First-principles data

Calculations on adsorbed MoCl4 on Mo(321) with preadsorbed H at 10.8 atoms/nm² (slab area 1.11 × 10⁻¹⁴ cm² per cell) with optB88-vdW//rev-vdW-DF2 (remark: the same calculation in rev-vdW-DF2 missed its lab check on clean surfaces; an adsorbed state may be short-lived; it may split as it lands) yield a chemisorption or physisorption energy (negative if bound) of -4.57 eV and a change in adsorption energy relative to the clean surface (positive = weaker binding) of 1.33 eV.
Calculations on a Ga atom (with a share of the trapped electrons; neighbours O at 1.87, 1.89 and 1.90 Å; nearest metal Ga at 2.54 Å; 1.51 Å from the defect) at an O vacancy (charge 0; the missing O was bonded to 3 Ga; nearest metals Ga at 1.5 Å, Ga at 1.9 Å, Ga at 2.1 Å, Zn at 3.2 Å and Zn at 3.6 Å) in a-GaZnO (Ga:Zn = 1:1) with r2SCAN (remark: not checked against measurements; a learned potential made the glass; includes a lasting rearrangement of the glass; with the core hole its sign may differ) yield a Ga 1s binding energy shift in the initial-state approximation, relative to the Ga mean in the pristine film of -0.12 eV and an initial-state Ga 1s core-level binding energy shift relative to the same atom in the defect-free structure of -0.20 eV.
With r2SCAN, we obtain for a Bi dopant on a Ta site (Bi_Ta) in NTa2 in P-31m, trigonal a Bader charge on Bi of 0.01 e, a magnetic moment on the Bi atom of 0 Bohr magnetons, a relaxation volume ΔV_rel of 9.1 Å³, a shortest bismuth-nitrogen distance of 2.38 angstrom and a shortest bismuth-tantalum distance of 2.91 angstrom.
With LAK with a full core hole on r²SCAN geometries, we obtain for an O atom (neighbours Ga at 1.85 Å (which has 4 O), Ga at 1.95 Å (5 O), Zn at 2.10 Å (4 O), In at 2.24 Å (5 O); 2.92 Å from the defect) at an O vacancy (charge +2; the missing O was bonded to 2 In and 1 Ga; nearest metals In at 2.6 Å, In at 2.6 Å, Zn at 2.8 Å, In at 2.9 Å and Ga at 3.1 Å) in amorphous phase of InGaZnO4 (270 K/ps quench) (1 eV line broadening, absolute energy scale set by the measured peak of ZnO) (remark: not checked against measurements; a learned potential made the glass) an absolute height of the 1st of 3 peaks in the oxygen K-edge absorption spectrum of 1.47 Mb, a σ_peak (O K-edge, 2nd of 3 peaks) of 0.57 Mb and an O K-edge absorption cross section at the 3rd of 3 peaks of 0.47 Mb.
Calculations on the vacancy–B complex (Va_As–B_Ga) in cubic AsGa (total spin moment of 0 μB in the +1 charge state and 1 μB in the 0 charge state, with a metastable structure in the 0 charge state) with HSE06 yield a mass-weighted atomic displacement between the relaxed +1 and 0 charge states of 1.57 amu^½ Å and a largest atomic displacement between the +1 and 0 charge states of 0.18 angstrom.
With PBEsol on HSE06 geometries, we obtain for P on O's site in bixbyite In2O3 in Ia-3 (charge +2, spin 1/2, about C1 symmetry, nucleus: In with 5 O at 2.11 to 2.23 Å and 1 P at 2.74 Å, 2.74 Å from the atom with the most spin) (remark: this charge is never the stable one) a NQCC of ¹¹⁵In of 204 MHz and a spin density integrated over the atom's Voronoi cell of 0.045 electrons.
With PBE0-D3(BJ)/SMD//B3LYP-D4, we obtain for aqueous-phase scission of the tin–oxygen bond in Sn(OH)3-OSn(OH)3 (a molecular model for SnO2) by the HF2⁻ ion (6 additional explicit H₂O, etchant at 1 mol L⁻¹, path starting with binding of the new group at the metal center) (remark: this method missed its lab check; the metal has fewer neighbors than in many solids, so may react far more easily than its film; the metal may hold too few waters; ωB97M-V's barriers on metals are below measured ones; forms with a further bridge, which can be much lower, were left out) a Gibbs energy of activation at 25 °C taken as the largest increase from the reactants or any preceding minimum of 55.9 kJ/mol and a lg(k/s⁻¹) per bond from Eyring theory at 25 °C and c(etchant) = 1 mol/L of 3.0.
With PBEsol, we obtain for diffusive transport of aluminum along the Σ3[1-10](112) symmetric tilt GB in copper (fcc) (remark: the same calculation in r2SCAN missed its lab check) a Q = E_f + Em along [1-10] (E_f = 0 if no defect must form) of 1.36 eV, a Q = E_f + Em along [11-1] (E_f = 0 if no defect must form) of 1.65 eV, an activation energy difference relative to bulk diffusion, along the easiest direction of -0.62 eV and an activation energy in the easiest direction minus the bulk value, plus the segregation energy of -0.73 eV.
Calculations on an O atom (neighbours Ga at 1.87 Å (which has 4 O), Zn at 2.03 Å (4 O), In at 2.06 Å (3 O), Zn at 2.17 Å (4 O); 3.27 Å from the defect) at an O vacancy (charge +2; the missing O was bonded to 2 In and 2 Zn; nearest metals In at 2.4 Å, In at 2.4 Å, Zn at 2.6 Å, Zn at 3.4 Å and Zn at 3.5 Å) in amorphous In-Ga-Zn oxide (In:Ga:Zn = 2:1:3) with HSE06 ΔSCF on r²SCAN geometries (remark: not checked against measurements; a learned potential made the glass; without the cell's charged background, about 0.2 eV higher per unit of positive charge) yield a ΔBE(O 1s) relative to the O mean in the defect-free film of 1.26 eV.
With CCSD(T)//ωB97X-D3(BJ), we obtain for the gas-phase ligand exchange InCl3 + BBr3 → InBrCl2 + BBr2Cl (remark: not checked against measurements; its basis overbinds saddles with such heavy atoms, so the barrier is probably too low) an enthalpy of the singlet transition state for step 1 of 2 relative to the separated reactants at 298 K of -25.9 kJ/mol.
With HSE06, we obtain for a Si dangling bond (backed by three O) with added F near the interface of SiO2 on Si0.5Ge0.5(001) strained to Si (3.2 Å into the amorphous SiO2 from interface 2) (remark: one site in one model) a net spin moment of the cell at charge 0 of 0.00 Bohr magnetons, a F–Si bond length, the shortest bond of the F atom, in charge state 0 of 1.575 angstrom and an IAO charge of the F atom, charge state 0 of -0.55 e.
Calculations on a C atom (in C2H5; bonded to 3 H and C, and to Ta of the surface) of reacted EtSH (split into C2H5 (on Ta), S (on Ta) and H (on Ta)) on bare θ-TaN(0001), ending in Ta (θ = 1.12 nm⁻²) with r²SCAN ΔSCF on r²SCAN+rVV10 geometries (remark: its lab check passed, but had no case like this; the surface is metastable, as it has a lower form; other products may be lower) yield a C 1s core-level binding energy (CLBE, Fermi-level reference, aligned to one measured peak) of 284.78 eV.